Computed values

Formula; Symmetry; System; Functional; Result
Zr2PtC; Cmcm; -; DFT (PBEsol); calculated bandgap energy 0.00 eV
NiPt2Si6; P-3m1; -; r2SCAN meta-GGA; calculated bandgap energy 0.00 eV
NiGaGe; F-43m; -; r2SCAN meta-GGA; net magnetization 0.00 μB per atom
MgPd₃Te₄; P3̄m1; -; r2SCAN meta-GGA; "ρ 7.80 g/cc; formation energy ΔE_cp relative to the most competing phases 99 meV per atom; cohesive energy 3.33 eV/atom; Fermi-level density of states 0.50 per eV per atom"
CuZnSc₂GaO₆; P2/m; -; HSE06 hybrid DFT; calculated smallest direct band-gap energy E_g,dir 3.13 eV
low-temperature Ni₃Sn₂; -; Cᵢ; r2SCAN meta-GGA; "C–host binding energy for a single guest atom -2.22 eV; ΔV_rel(C_i) 11.0 Å3; change in total magnetization of the cell upon insertion of one C atom 0.00 Bohr magnetons"
In₁₅IrV₁₅AsO₆₄; P1; -; HSE06 hybrid DFT; calculated bandgap energy 1.84 eV
Ag3BiF6; P21/c; -; DD-RSH-CAM with spin-orbit coupling; calculated E_g^dir − E_g (DD-RSH-CAM) 0.44 eV